Simulation summary

Ti₄Co₃IrBi₄ (space group P4̄3m, no. 215) by GW (G0W0@HSE06) -> calculated energy gap 1.2 eV
NaCrHfTe₄ (space group Cm, no. 8), AFM, alternating (110) planes by DFT-PBEsol -> calculated energy gap 0.0 eV
NbMoPt6 (space group P4/mmm) by DFT (r2SCAN) -> calculated energy gap 0.0 eV
Na₃NO₃Se (space group R3c, no. 161) by M06-2X -> calculated energy gap 6.5 eV
Ag₃AlS₄ (space group Pmm2, no. 25) by PBEsol+D3 -> calculated energy gap 0.0 eV
Pt₇Pd (space group Fm3̄m, no. 225) by hybrid DFT (HSE06) -> calculated energy gap 0.0 eV
ZrPtSi (space group Pnma, no. 62), +2% strain along [001], no Poisson relaxation by BEEF-vdW -> calculated energy gap 0.0 eV
La₂Ni₃MnGa₄ (space group P4̄m2, no. 115) by PBEsol+SOC -> calculated energy gap 0.0 eV